Computed values

- Pb3ZnS4 in R-3m, rhombohedral: PET-MAD-S 1.6 (machine-learned potential) lowest ω_opt(Γ) (< 0 if imaginary) 19.12 cm⁻¹
- ordered In0.5Ga0.5S, ultrathin sheet: DFT (PBEsol) lowest ω_opt(Γ) (< 0 if imaginary) 53.80 cm⁻¹
- TiF2Br2 in Cmmm, orthorhombic: MACE-MPA-0+D3(BJ) (machine-learned potential) lowest ω_opt(Γ) (< 0 if imaginary) 49.48 cm⁻¹
- NiSi in Pmmn, -3% uniaxial strain along [001]: DFT (PBEsol) lowest ω_opt(Γ) (< 0 if imaginary) 185.6 cm⁻¹
- LiCdC12 in P6/mmm, hexagonal: PET-OMAD-S (machine-learned potential) lowest ω_opt(Γ) (< 0 if imaginary) -27.59 cm⁻¹
- In3GaAl2N6 in P3m1, trigonal: PET-OMat-S (machine-learned potential) lowest ω_opt(Γ) (< 0 if imaginary) 53.93 cm⁻¹
- cubic perovskite PbMoO3 in Pm-3m, cubic, at 6 GPa: DFT (PBE) lowest ω_opt(Γ) (< 0 if imaginary) 74.28 cm⁻¹
- BaSc2ZrO6 in R32, rhombohedral: SevenNet-l3i5 (machine-learned potential) lowest ω_opt(Γ) (< 0 if imaginary) -231.0 cm⁻¹
- Os6GeAs in R-3m, rhombohedral: PET-OMat-S (machine-learned potential) lowest ω_opt(Γ) (< 0 if imaginary) -32.45 cm⁻¹
- Pb2HfSnO6 in P4/mmm, tetragonal: SevenNet-l3i5 (machine-learned potential) lowest ω_opt(Γ) (< 0 if imaginary) -101.4 cm⁻¹
- Mn2Ir2SnSi in Pmn21: PET-OMat-S (machine-learned potential) lowest ω_opt(Γ) (< 0 if imaginary) 56.72 cm⁻¹
- Ag2CO3 in C2/c, monoclinic: DFT (PBE) lowest ω_opt(Γ) (< 0 if imaginary) -80.48 cm⁻¹, one-third of the trace of the high-frequency dielectric tensor 4.125, zero-frequency electronic refractive index (directional average) 2.031